At the r2SCAN+rVV10 level, the etch step (*Si)SiF3 + HCl(g) → *SiH + SiClF3(g) (HCl breaking the last Si-Si back bond; once the site has reacted with 2 F2) on (2×1)-reconstructed Si(100) surface with each dimer atom capped by a single F (1.18 nm² surface cell) (remark: may include the relief of strain in an etched pit) shows a newly formed Si–H bond distance in the product state of 1.48 angstrom.